Computed values

Formula  Symmetry  Case  Theory  Remark  Result
GaAlNP  #156  +3% uniaxial strain along [0001], other dimensions held  PBEsol  without LO-TO splitting  highest phonon wavenumber at q = 0 (without LO–TO splitting) 510 1/cm
zinc-blende SiGe  F-43m  -  PET-MAD-S 1.6 (machine-learned potential)  -  Voigt–Reuss–Hill shear modulus 47.43 GPa; modulus of elasticity (Hill average) 118.3 GPa; relative energy vs. the R3 polymorph -216.6 meV per atom; Poisson's ratio (Hill) 0.247; H$_V$ (empirical estimate) 7.161 GPa; longitudinal wave speed c$_L$ in a polycrystal 6.013 km/s